First-principles data

At the RPBE at r²SCAN's lattice level, the (Cl_{O}–Sr_{Zr}) defect complex in m-O2Zr (q = +4, 3-coordinate O site, point group C1) shows an average distance between the defect Cl atom and 2 neighboring O atoms of 1.713 angstrom.